a-HfO2 with OH coverage of 6.7 nm⁻², surface Hf atom (bonded to 6 O, and to N of the adsorbate; 3.2 Å below the adsorbate-free surface's top heavy atom) beside intact adsorbed MeNH2, surface concentration Γ = 0.84 nm⁻² by r²SCAN+rVV10 (remark: one small patch, and a learned potential made the glass) → shortest Hf–O bond 2.02 angstrom, longest Hf-O bond distance 2.26 angstrom, distance from surface Hf to the bonded N atom of the adsorbate 2.42 angstrom